First-principles data

[r2SCAN+rVV10] mercury zinc oxide (HgZn2O3) [#7]: mass density = 8.03 g/cm3, E_hull (compound itself excluded from the hull) = 24 meV/atom, E_coh per atom = 3.34 eV per atom